gaseous Si2H4, name: disilene
functional: ωB97X-D3(BJ)
length of the Si–H bond: 1.475 Å
separation between the silicon atoms: 2.111 Å

Si dangling bond (backed by two Si and one Ge) with added H near the interface of HfO2/SiO2 on Si0.75Ge0.25(001) strained to Si, 0.5 Å into the Si0.75Ge0.25 from interface 1, its upper (001) face against SiO2
functional: DFT (r2SCAN)
remark: one site in one model; this method missed its lab check
d(Si-H), q = 0: 1.492 Å
harmonic Si-H stretch wavenumber, charge state 0: 2162 cm⁻¹
Si-H stretch wavenumber with anharmonic correction, charge 0: 2092 cm⁻¹
harmonic vibrational frequency of the Si-D stretch, charge 0: 1556 cm⁻¹
anharmonic Si-D stretch wavenumber at charge state 0: 1519 cm⁻¹